crystal & space group & method & ν of the strongest IR band [cm^-1] & integrated molar absorption coefficient of the strongest IR band [km/mol] & IR intensity summed over all modes [km/mol] & highest polar LO phonon frequency [cm^-1] \\
\hline
MgMn5Se6 & C2/m & r2SCAN and PBEsol+U & 137 & 1108 & 4405 & 258 \\